{"compound": "YAlN2", "space_group": "C2/m", "method": "PBE", "calculated lowest direct band-gap energy E_dir [eV]": 2.027}
{"compound": "WMoS2Se2", "space_group": "P-6m2", "method": "GFN1-xTB (tight binding)", "remark": "doubtful: it relaxed to a cell whose proportions differ from the given one's by over 8%; without LO-TO splitting", "highest optical phonon frequency at Γ [cm⁻¹]": 398}
{"compound": "Co₃Fe", "space_group": "C2/m, #12", "method": "EAM (force field)", "G_VRH [GPa]": 51.53, "aggregate Young's modulus Y (VRH) [GPa]": 139.9, "Poisson's ratio (Hill)": 0.358, "longitudinal acoustic velocity (polycrystalline average) [km/s]": 5.198, "polycrystalline transverse sound velocity [km/s]": 2.446, "θD from the mean sound velocity [K]": 366.2}
{"compound": "Ge₃Si₃C", "space_group": "Cm, #8", "method": "PET-MAD-S 1.6 (machine-learned potential)", "lowest ω_opt(Γ) (< 0 if imaginary) [cm⁻¹]": 77.48}
{"compound": "Sb2Te3", "system": "sheet", "method": "PBE", "lowest ω_opt(Γ) (< 0 if imaginary) [cm⁻¹]": 45.07}
{"compound": "LaScO₃", "space_group": "Pmm2, #25", "method": "PBE", "effective mass of electrons [m0]": 0.67}
{"compound": "ordered In₀.₅Ga₀.₅S₀.₅Se₀.₅", "space_group": "P3m1, #156", "method": "PBE+D3(BJ)", "a-axis lattice constant [Å]": 3.811, "lattice parameter c [Å]": 16.03, "ρ [g/cm3]": 4.869, "mean nearest-neighbor separation [Å]": 2.508, "shortest bond length from In to its first coordination sphere [Å]": 2.519, "maximum first-shell In–neighbour separation r_max [Å]": 2.630}
{"compound": "CaCNAs", "space_group": "R3m, #160", "method": "PBEsol", "volume [Å³ per atom]": 20.5}
{"compound": "Ga₂BiSb₃Te₉", "system": "sheet", "method": "PBEsol", "formation enthalpy [eV per atom]": -0.11}
{"compound": "wurtzite AlSb", "system": "(112̄0) in-plane biaxial strain of +0.5%", "method": "PBE", "lowest ω_opt(Γ) (< 0 if imaginary) [cm⁻¹]": 48.01}
{"compound": "Cs₂LiAlI₆", "space_group": "P4/mmm, #123", "method": "PBEsol", "formation enthalpy [eV per atom]": -1.25}
{"compound": "In₂NSb", "space_group": "P4̄m2, #115", "method": "PBE", "volume [Å³ per atom]": 24.8}